compound & case & theory & remark & shortest edge of the pseudocubic cell [Å] & middle edge of the pseudocubic cell [Å] & longest edge of the pseudocubic cell [Å] \\
\hline
non-polar orthorhombic HfO₂ (space group Pbcn) & polar-phase (001) in-plane lattice, ε∥ = 0%, this phase in its lowest-energy epitaxial orientation & DFT (LDA) & not checked against measurements & 4.977 & 5.182 & 5.562 \\
tetragonal polymorph of Hf₀.₅Zr₀.₅O₂ (P42/nmc) with 6.25% of its cation sites taken by Sc and 3.12% by W & zero stress, one Zr₁₅Hf₁₄Sc₂WO₆₄ special quasirandom structure (SQS) & r2SCAN+rVV10 & not checked against measurements & 5.063 & 5.063 & 5.186 \\
magnesium-doped o-HfO₂ (Pbcn), dopant content 3.12% of cation sites, compensating oxygen-vacancy content 1.56% of oxygen sites & polar-phase (001) in-plane lattice, ε∥ = -2%, this phase in its lowest-energy epitaxial orientation, single quasirandom Hf₃₁MgO₆₃ supercell & DFT-PBEsol & not checked against measurements & 4.915 & 5.116 & 5.722 \\
Al-doped, O-deficient tetragonal HfO₂ (P42/nmc) with Al on 12.5% of cation sites and compensating vacancies on 3.12% of O sites & zero stress, one Hf₂₈Al₄O₆₂ special quasirandom structure (SQS) & DFT-PBEsol & not checked against measurements; the tetragonal cell is distorted, and is tetragonal only on average & 5.025 & 5.051 & 5.166 \\
antipolar orthorhombic (Pbca) Hf0.25Zr0.75O2 with uncompensated vacancies on 3.12% of the O sites & stress-free, one quasi-random Zr24Hf8O62 cell & r2SCAN+rVV10 & not checked against measurements & 5.024 & 5.055 & 5.250 \\
monoclinic P21/c ZrO₂ with 6.25% cation-site Mg doping and 3.12% of O sites vacant for charge compensation & polar-phase (001) in-plane lattice, ε∥ = 0%, this phase in its lowest-energy epitaxial orientation, single quasirandom Zr₃₀Mg₂O₆₂ supercell & DFT (r2SCAN) & not checked against measurements & 5.077 & 5.257 & 5.317 \\
tetragonal (P42/nmc) Hf0.5Zr0.5O2 with Y on 12.5% of the cation sites and compensating vacancies on 3.12% of the O sites & clamped to the polar phase's (001) plane at -2% biaxial strain, in its own lowest orientation, one quasi-random Hf14Zr14Y4O62 cell & DFT-PBEsol & not checked against measurements; the tetragonal cell is distorted, and is tetragonal only on average & 4.971 & 5.141 & 5.166 \\
monoclinic (P21/c) ZrO2 with Sc on 9.38% of the cation sites and V on 9.38% of the cation sites & stress-free, one quasi-random Zr26Sc3V3O64 cell & r2SCAN+rVV10 & not checked against measurements & 5.105 & 5.142 & 5.345 \\